Calculated properties

[SevenNet-0 (machine-learned potential)] CrB-type vanadium monoboride in Cmcm, no. 63: formation enthalpy = -0.87 eV atom⁻¹ [observed: formation enthalpy -33.1 kcal/mol (298 K)]
[DFT-PBEsol] ordered Sn0.5Ge0.5Se1.5S0.5 in P1, no. 1: electron effective mass m* = 0.22 m_e
[DFT (LDA)] ordered NiZnSb0.5As0.5 in P4mm, no. 99: N(E) within ~0.4 eV of E_F = 0.402 states/eV per atom
[RPBE] (001) rock salt zirconium nitride surface in Fm-3m, no. 225, 6.9 Å thin film: surface energy σ = 1.30 J m-2